At the r²SCAN ΔSCF level, an O atom (neighbours Ga at 1.97 Å (which has 5 O), In at 2.15 Å (5 O), Ga at 2.15 Å (6 O), In at 2.28 Å (6 O)) in amorphous In-Ga-O with In:Ga = 1:2 (defect-free quenched configuration #1) (remark: not checked against measurements; a learned potential made the glass) shows an O 1s XPS binding energy shift vs. the mean over O atoms in the defect-free film of -0.06 eV.
According to ωB97M-V/SMD//B3LYP-D4 with 12 explicit outer waters, aqueous [Pt(C2H3N3)(H2O)3]²⁺ (square planar, singlet, ligand bound by 1 ring N, protonated at ring N; ligand, in any protonation state: 1,2,4-triazole) has a combined IAO charge of all outer-sphere H2O molecules of 0.58 e.
At the HSE06 hybrid DFT level, F on O's site next to interstitial H in alpha-Al2O3 (R-3c) (charge -1, spin 1/2, about C1 symmetry, nucleus: Al with 6 O at 1.79 to 2.00 Å, 3.22 Å from the atom with the most spin) (remark: this charge is never the stable one) shows an aluminum-27 nuclear quadrupole coupling eQV_zz/h of -6.50 MHz, a quadrupole asymmetry parameter of 0.36, an atomic spin population (Voronoi partitioning) of 0.009 electrons, a site-projected net spin of s character (PAW sphere) of 0.005 electrons, a p contribution to the site's PAW-sphere spin magnetisation of 0.004 electrons and an integrated d spin density inside the atomic PAW sphere of 0.001 electrons.
According to DD-PBE0 on HSE06 geometries, a lattice vacancy neighboring fluorine at an interstitial site in germanium-I (at the measured lattice, charge -2, spin 1/2, about C1 symmetry, nucleus: Ge with 4 Ge at 2.45 to 2.46 Å, 2.46 Å from the atom with the most spin) (remark: probably depends on the cell's size; sensitive to the k-mesh) has an atomic spin population (Voronoi partitioning) of 0.038 electrons.
At the HSE06+D3(BJ)//r²SCAN+rVV10 level, a 4-atom copper cluster supported on the bare (10-10) surface of wurtzite ZnO (unreacted on the surface) (remark: the same calculation in r2SCAN+rVV10 missed its lab check; the flat form isn't level) shows an energy of the heaped or upright form less the flat-lying form of 0.46 eV.
At the r²SCAN with HSE06 band edges level, Se on N's site in Si2ON2 (Cmc21) (in the growth that favours it most, with chemical potentials relative to the elements of -0.77 eV for Se and -2.3 eV for N) (remark: not converged with the cell's size; not checked against measurements) shows a defect formation energy of the +1 charge state for EF at the valence band edge of 0.15 eV, a defect formation energy of the 0 charge state for EF at the valence band edge of 5.19 eV, a defect formation energy of the -1 charge state for EF at the valence band edge of 8.84 eV, a defect formation energy of the -2 charge state for EF at the valence band edge of 14.70 eV and a formation energy (EF = Eg/2) of 3.46 eV.
At the r²SCAN ΔSCF on r²SCAN+rVV10 geometries level, a Cl atom (in Cl2HfO; bonded to Hf; accepting an H bond from O; one of 2 alike) of the adsorbed product of the step O-HfCl3* + O → O-HfOCl2* + Cl (earlier: HfCl4 binds at O-H and loses Cl as HCl) on low-cristobalite SiO2 (101) facet terminated by single silanols at 4.9/nm² (coverage 0.61 × 10¹⁴ cm⁻²) (remark: its lab check passed, but had no case like this; the product may have lower forms) shows a Cl 2p3/2 core-level binding energy (CLBE, from the surface's pre-adsorption vacuum level, aligned to one measured peak) of 205.05 eV.
According to transition-state theory on HSE06-D3(BJ)//r²SCAN+rVV10, the reaction Si-H* + SiH3Cl → Si-SiH2Cl* + H2 on Si(110), with one H on each top Si atom (1.25 nm² cell, gas at 10 Pa) (remark: r2SCAN+rVV10 missed its lab check on sticking probabilities; with estimated vibrations) has a log10(k/s⁻¹) from the adsorbed state at 250 °C of -8.1.
According to HSE06 at r²SCAN's lattice, Si on Hf's site next to interstitial O in monoclinic HfO2 (P21/c) (charge 0, at a 4-fold site of O, C1 symmetry, local vibrational mode: the 2nd highest of 2, mainly a stretch of O-Si) (remark: its lab check passed, but had no case like this; may lie within the host's longitudinal optical band) has a vibrational frequency in the harmonic approximation of 851 1/cm.
According to DD-RSH-CAM, zinc at an interstitial site in zinc blende GeSi (remark: a lower state may be missing; this method missed its lab check on levels) has a zero-phonon transition energy for hole capture by the q = 0 defect of 0.53 eV, a lattice reorganization energy λ (h⁺ capture, initial q = 0) of 0.04 eV, a vertical emission energy for radiative hole capture by the 0 state of 0.49 eV and an emission FWHM at room temperature for hole capture in charge state 0 of 0.11 eV.
At the RPBE on r²SCAN+rVV10 geometries level, free-standing monolayer 1H-MoS2 with a 21.8°, Mo-Mo-bonded 5-7 tilt boundary and one adsorbed Fe atom (remark: not checked against measurements; leaving the opening costs more) shows a barrier to cross the sheet from its landing position of 0.91 eV.
According to HSE06 on r²SCAN geometries, an O atom (bonded to 2 In and 1 Ga; 3.59 Å from the defect) at interstitial H (charge -1; as a hydroxyl; nearest metals Ga at 2.4 Å, Ga at 2.7 Å, In at 2.7 Å, Ga at 2.8 Å and Ga at 3.1 Å) in non-crystalline In–Ga–Zn oxide with [In]:[Ga]:[Zn] = 2:1:1 (remark: such values missed their lab check; a learned potential made the glass; the structure isn't a minimum in HSE06; it may ionize in a larger cell; metals trap two of the electrons, and in HSE06 such forms are almost never as stable as charge +1; the sign means little, as η is near 1) has a C_Q(¹⁷O) of -3.29 MHz.
According to r²SCAN-D4//ωB97X-D3(BJ), the product complex of the gas-phase ligand exchange ZnCl2 + Al(C2H5)3 → Zn(C2H5)Cl + Al(C2H5)2Cl (singlet) (remark: not checked against measurements) has a ΔH_298 with respect to the isolated reactants of -167.6 kJ mol⁻¹.
At the ωB97X-D3(BJ) level, gaseous MoO(SiH3O)(SiH3)I2 shows an electric dipole magnitude of 1.96 D.
At the RPBE + dilute-defect thermodynamics with r²SCAN vibrations level, Al on W's site in Al5W (P6322) (remark: not checked against measurements) shows a log10 of the equilibrium defect concentration per lattice site at 400 °C in the stoichiometric crystal of -9.5, a log10 ceq (per lattice site) at 400 °C, Al-rich by 0.2 at.% of -2.7 and a log10 ceq (per lattice site) at 400 °C, W-rich by 0.2 at.% of -18.0.
At the transition-state theory on r²SCAN+rVV10 level, the reaction [C2H3O2]* + Mo(NtBu)2(NMe2)2 → NMe2* + [C2H3O2]Mo(NtBu)2(NMe2) (Mo(NtBu)2(NMe2)2 = bis(tert-butylimido)bis(dimethylamido)molybdenum) at a full inhibitor layer of acetic acid (bound by AcOH + NH2* → C2H3O2* + NH3; 4.3 per nm²), less one molecule per cell, on amorphous Si3N4 film surface with NH2 and NH site densities of 4.3 and 4.3 nm⁻², respectively (cell footprint 1.16 nm², gas pressure set to 10 Pa) (remark: not checked against measurements; an unconfirmed saddle; its edge-sharing tetrahedra may be unusually reactive; one patch of a glass that a learned potential made; the slab has a lower form; with estimated vibrations) shows a log10(r_net / s⁻¹) per site at 150 °C, competing reactions neglected of -23.5, a log10(r_net / s⁻¹) per site at 250 °C, competing reactions neglected of -20.3 and a log10(r_net / s⁻¹) per site at 350 °C, competing reactions neglected of -18.0.
According to LAK on r²SCAN geometries, a Zn atom (neighbours O at 1.92, 1.97, 2.01 and 2.06 Å; nearest metal Zn at 2.76 Å; 4.6 Å from the defect) at an O vacancy (charge +1; the missing O was bonded to 1 Ga and 2 Zn; nearest metals Ga at 1.7 Å, Zn at 1.9 Å, Zn at 2.0 Å, Ga at 3.1 Å and Zn at 3.2 Å) in amorphous Ga-Zn-O with Ga:Zn = 1:5 (remark: not checked against measurements; a learned potential made the glass; the isotropic part lacks core polarization; this form is never the stable one in HSE06) has an isotropic value of the ⁶⁷Zn hyperfine A tensor of 7.4 MHz, a ⁶⁷Zn hyperfine coupling Axx (smallest-magnitude principal value) of 6.3 MHz, a principal ⁶⁷Zn HFCC (middle in magnitude) of 6.7 MHz and a principal ⁶⁷Zn hyperfine coupling constant of largest magnitude of 9.1 MHz.
According to B2GP-PLYP-D3(BJ)//ωB97X-D3(BJ), the gas-phase dissociation Re(OH) → Re + OH (remark: not checked against measurements; includes a large, rough spin-orbit shift) has a bond dissociation energy (BDE) at 0 K of 3.56 eV.
At the DFT (PBEsol) level, Ca-substituted polar orthorhombic HfO2 with Ca on 3.12% of cation sites and 1.56% of the O sites vacant to compensate it ((111) film, 0% epitaxial strain, one Hf31CaO63 SQS supercell) (remark: not checked against measurements) shows a unit-cell edge length a of 5.232 Å, a unit-cell parameter b of 5.024 Å and a cell length c of 5.061 Å.
According to RPBE//rev-vdW-DF2, Rh(CH3C(O)CHC(CH2)O)(acac)2 adsorbed on Rh(111) precovered with 23.5 B per nm² (1.57 nm² cell, acac: acetylacetonate) (remark: the same calculation in rev-vdW-DF2 missed its lab check on clean surfaces; the surface itself rearranges; the layer rearranges into a higher form than its reference, and a lower one may exist; the layer has a lower arrangement that the search missed; the search may have missed a lower arrangement of the layer) has a ΔE_form (ref. Rh(s), CH4(g), H2O(g), H2(g)) of 19.12 eV and a ΔE_ads relative to the clean surface (positive = weaker adsorption) of -2.69 eV.
According to HSE06 ΔSCF on r²SCAN geometries, a Ga atom (neighbours O at 1.80, 1.84 and 1.85 Å; H at 1.62 Å; nearest metal Ga at 3.15 Å; 1.62 Å from the defect) at an O vacancy holding two H (charge 0; as two H on metals; the missing O was bonded to 2 In and 2 Ga; nearest metals Ga at 2.1 Å, In at 2.1 Å, Ga at 2.2 Å, In at 2.5 Å and Ga at 3.3 Å) in amorphous In-Ga-O with In:Ga = 3:1 (remark: not checked against measurements; a learned potential made the glass) has a Ga 2p XPS binding energy shift vs. the mean over Ga atoms in the defect-free film of -0.26 eV.
According to HISS, amorphous indium gallium zinc oxide (In:Ga:Zn = 3:1:2 in atomic ratio) with interstitial hydrogen (structure 1, 168 atoms per cell, EF = EC, μ = ½E(H2)) (remark: a learned potential made the glass; the activation energy is too high, to judge by measurements) has an E_f + Em (lowest formation energy, long-range migration barrier), q = +1 of 0.14 eV.
At the DFT (PBEsol) level, the close-packed steps (A and B in turn) on the (0001) surface of Ti (titanium) (P63/mmc, #194) (average of the two alternating single-layer steps on the unreconstructed stepped (01-14) surface with 5.0 Å wide terraces) (remark: such dipoles came out smaller than the few measured ones) shows a step dipole moment per repeat unit (positive when it reduces the work function) of 0.338 D.
According to r²SCAN+rVV10, monoclinic (P21/c) Hf0.5Zr0.5O2 with Ca on 3.12% of the cation sites, compensating vacancies on 1.56% of the O sites and uncompensated vacancies on 1.56% of the O sites (stress-free, one quasi-random Zr16Hf15CaO62 cell) has an effective coordination number of O of 3.4 and a mean O bond length of 2.133 Å.